SOGGA gives Ge₃Se₄Sn₃Te₂ (space group Cm, No. 8) a cell volume per atom of 25.0 Å³ per atom. HSE06 predicts that In4N2PSb (space group P3m1) (-3% biaxial strain in the (0001) plane) has a cell volume per atom of 21.1 Å³ per atom. PET-OMAD-S+D3(BJ) (machine-learned potential) predicts that LiTiRhPb (space group F-43m) has an aggregate compressional wave velocity VP of 4.505 km/s, a polycrystalline shear wave velocity of 2.154 km/s and a θD from elastic constants of 291.6 K. SevenNet-l3i5 (machine-learned potential) predicts that Cu₂GeLaSi (space group I4mm, No. 107) has a GH of 41.22 GPa, a VRH Young's modulus of 108.3 GPa, a C11 of 159.3 GPa, a C12 of 52.67 GPa, a C13 of 80.19 GPa and a C33 of 127.5 GPa. r²SCAN predicts that the Hf-Zr-Pd compound Hf₃ZrPd₈ (space group Immm, No. 71) has a calculated density of 12.09 g/cm3, a mean nearest-neighbour (NN) spacing of 2.787 Å, a lattice parameter a of 4.833 Å, a b-axis length of 8.699 Å, a lattice parameter c of 9.657 Å and an average distance from Hf to its 10 nearest neighbors of 2.823 Å. LDA gives Ti₂N (dititanium nitride) (space group R3̄m, No. 166) (at 8 GPa) a density of states within about 0.2 eV of the Fermi energy of 0.760 states/eV per atom and a Fermi-surface average of vF of 3.154 10⁵ m/s. GGA-PBEsol gives potassium sodium zirconium selenide (K₂Na₂ZrSe₄) (space group C2/m, No. 12) a polycrystalline shear wave velocity of 1.707 km/s and a θD from elastic constants of 185.1 K. PBEsol+D3(BJ) predicts that AsBi₂GaIn₂ (space group Cm, No. 8) (on the lattice of In2GaAsSb2) has a density of states within about 0.2 eV of the Fermi energy of 0.395 states/eV per atom.